Computed values

Co incorporated on the Hf sublattice in hafnon (HfO$_4$Si) (charge -3, spin 1, about C2v symmetry, nucleus: Co with 6 O at 2.15 to 2.28 Å, part of the defect and with the most spin) was studied in DD-PBE0 on HSE06 geometries (remark: transition-metal guests' couplings missed their lab check; the orbital term is left out, and may be large), where its isotropic ⁵⁹Co hyperfine coupling a equals -199 MHz and its axial ⁵⁹Co hyperfine coupling b (A∥ = a + 2b) equals 17.0 MHz.
Within DD-PBE0 on HSE06 geometries, Co incorporated on the Si sublattice in zinc-blende Si$_{0.5}$Ge$_{0.5}$ (an ordered alloy, charge 0, spin 1/2, about C3v symmetry, nucleus: Co with 4 Ge at 2.35 to 2.40 Å, part of the defect and with the most spin) (remark: transition-metal guests' couplings missed their lab check; may be spin-contaminated; the orbital term is left out, and may be large) is found to have an isotropic ⁵⁹Co hyperfine coupling a of -78.7 MHz and an axial ⁵⁹Co hyperfine coupling b (A∥ = a + 2b) of 68.1 MHz.
Within r2SCAN on HSE06 geometries, Co on Ge's site in diamond-cubic Ge in Fd-3m (at the measured lattice, charge 0, spin 1/2, about C3v symmetry, nucleus: Co with 4 Ge at 2.35 to 2.38 Å, part of the defect and with the most spin) (remark: transition-metal guests' couplings missed their lab check; may be spin-contaminated; the orbital term is left out, and may be large; in a test radical the isotropic part was over 25% off the all-electron value) is found to have an isotropic ⁵⁹Co hyperfine coupling a of -50.6 MHz and an axial ⁵⁹Co hyperfine coupling b (A∥ = a + 2b) of 49.2 MHz.